Computed values

Compound, Space group, System, Functional, Remark, Result
monoclinic HfO2, P21/c, "Mg on Hf's site, charge -2, no free-carrier scattering, 1e20 defects/cm³", PBEsol (partly with r2SCAN force constants) + T-matrix and Boltzmann transport, the same calculation in r2SCAN missed its lab check on dopants that give free carriers; the host's anharmonic force constants fit less well than usual, average inverse relaxation time for phonon-defect scattering at 1.5 THz (mass term only) 0.79 ns⁻¹; average inverse relaxation time for phonon-defect scattering at 2 THz (mass term only) 2.4 ns⁻¹; average inverse relaxation time for phonon-defect scattering at 3 THz (mass term only) 13 ns⁻¹; average inverse relaxation time for phonon-defect scattering at 4 THz (mass term only) 38 ns⁻¹; average inverse relaxation time for phonon-defect scattering at 6 THz (mass term only) 51 ns⁻¹; average inverse relaxation time for phonon-defect scattering at 8 THz (mass term only) 19 ns⁻¹
low quartz (SiO2), -, Re incorporated on the Si sublattice (Re_Si), DD-RSH-CAM, -, "nearest-neighbour Re–O distance, charge state +3 1.68 Å; Δr(Re) from the lattice site, q = +3 0.04 Å; nearest-neighbour Re–O distance, charge state +2 1.73 Å; Δr(Re) from the lattice site, q = +2 0.01 Å; nearest-neighbour Re–O distance, charge state +1 1.79 Å; Δr(Re) from the lattice site, q = +1 0.06 Å"